Computed values

crystal, space group, system, theory, mean N 1s BE (with core hole) [eV], ΔEB of N 1s (max − min over sites) [eV]
LiTiN3, "R-3m, #166", element: N, "r2SCAN, with a core hole", 397.43, 7.68